{"formula": "wurtzite GaN", "sg": "P63mc", "case": "Mo on Ga's site, charge +2, spin 1/2, about Cs symmetry, nucleus: Ga with 4 N at 1.91 to 2.02 Å, 3.25 Å from the atom with the most spin, mean of 2 alike", "xc": "HSE", "⁶⁹Ga quadrupole coupling constant [MHz]": 27.3, "quadrupolar asymmetry parameter ηQ": 0.26, "net spin within the atom's Voronoi cell [electrons]": 0.009, "PAW-sphere s spin population of the atom [electrons]": 0.003, "p-projected spin magnetization within the atom's PAW sphere [electrons]": 0.007, "Nd↑ − Nd↓ in the atom's PAW sphere [electrons]": 0.001}